Calculated properties

compound & symmetry & system & theory & atomic volume [A^3/atom] \\
\hline
V4InZnC2 & P-6m2 & - & BEEF-vdW & 12.8 \\
Al$_3$PAsSb & C222, No. 21 & -1% [010] uniaxial strain & DFT-r2SCAN & 24.0 \\